Within DFT (LDA), polar orthorhombic (Pca21) ZrO2 ((111) film at -1% biaxial strain, uniform polarization reversal through the tetragonal structure) (remark: the same calculation in r2SCAN+rVV10 missed its lab check; real films switch at far lower fields) is found to have an intrinsic coercive field from the path's steepest slope (forward) of 10.7 MV/cm and an intrinsic coercive field from the path's steepest slope (backward) of 10.7 MV/cm.
Within hybrid DFT (HSE06), a vacancy of Si next to interstitial Li in diamond cubic Si (space group Fd-3m) (charge +1, spin 1, about Cs symmetry, nucleus: Si with 4 Si at 2.35 to 2.36 Å, 3.66 Å from the atom with the most spin, mean of 2 alike) (remark: the isotropic part lacks core polarization) is found to have a principal ²⁹Si hyperfine value (smallest in size) of -6.49 MHz, a principal ²⁹Si hyperfine value (middle in size) of -6.78 MHz and a principal ²⁹Si hyperfine value (largest in size) of -14.0 MHz.
Within hybrid DFT (HSE06), wz-ZnO with a cation-site Mg concentration of 41.7% (zero external stress, random alloy modelled by one Zn28Mg20O48 SQS, no domain walls) (remark: not checked against measurements) is found to have an elastic constant C11 of 208 GPa, an elastic constant C12 of 113 GPa, an elastic constant C13 of 99 GPa, an elastic constant C33 of 191 GPa and an elastic constant C44 of 49 GPa.
Within transition-state theory on rev-vdW-DF2//r2SCAN+rVV10, the reaction N-H* + B2H6 → N-B2H5* + H2 on a-Si2N2O surface with 1.7 NH2 nm⁻², 3.4 OH nm⁻² and 3.4 NH nm⁻² (at a gas pressure of 10 Pa, in a 1.18 nm² simulation cell) (remark: this method missed its lab check on sticking probabilities; a lower path may exist; its edge-sharing tetrahedra may be unusually reactive; one patch of a glass that a learned potential made; other bonds change too; the slab has a lower form; with estimated vibrations) is found to have a log10 of the rate constant of the reaction from the adsorbed state in s⁻¹ (250 °C) of 0.8.
Beryllium replacing carbon in 4H-SiC (polytype 4H, cubic (k) C site, charge state -2, N_def = 1E20 cm^-3, carrier scattering of phonons omitted) was studied in r2SCAN + T-matrix and Boltzmann transport (remark: this method missed its lab check on dopants that give free carriers; the change in the bonds probably reaches beyond the atoms calculated), where its mean phonon-defect scattering rate from the mass change alone (2 THz) equals 0.00079 ns⁻¹, its mean phonon-defect scattering rate from the mass change alone (3 THz) equals 0.0040 ns⁻¹, its mean phonon-defect scattering rate from the mass change alone (4 THz) equals 0.013 ns⁻¹, its mean phonon-defect scattering rate from the mass change alone (6 THz) equals 0.070 ns⁻¹, its mean phonon-defect scattering rate from the mass change alone (8 THz) equals 0.27 ns⁻¹ and its mean phonon-defect scattering rate from the mass change alone (12 THz) equals 0.49 ns⁻¹.
Within RPBE//r2SCAN+rVV10, the reaction O-H* + SiH2Me2 → O-SiHMe2* + H2 (first ligand exchange) on OH-covered a-SiO2 with 4.1 OH sites per nm² (in-plane supercell area of 1.45 nm²) (remark: not checked against measurements; one patch of a glass that a learned potential made) is found to have an adsorption energy before reaction (negative if bound) of 0.15 eV, a reaction energy (from the separated reactants to the separated products) of -0.61 eV, a reaction energy (from the separated reactants to the separated products, at the best site found) of -0.78 eV, a reaction energy (from the separated reactants to the adsorbed products, before desorption) of -0.60 eV and a desorption energy of the gaseous product of -0.02 eV.
Within ωB97M-V//ωB97X-D3(BJ), gaseous GaCl3(NCMe) (name: (acetonitrile)trichlorogallium) (remark: not checked against measurements) is found to have a vertical ionization energy of 10.74 eV, an adiabatic ionization energy of 9.90 eV, an adiabatic electron affinity (the anion is in loosely held pieces) of 1.54 eV and an anion vertical detachment energy (the anion is in loosely held pieces) of 3.74 eV.
Within DFT (r2SCAN), the P–P solute pair (both atoms on Cu lattice sites) in Cu (space group Fm-3m, cubic) (separated by 4.42 Å, their lattice sites by 4.37 Å, 2 host atoms adjacent to both, 108-site supercell) (remark: this method missed its lab check on indium's pairs in Cu and Ag) is found to have a binding energy (positive if they attract) of -0.047 eV.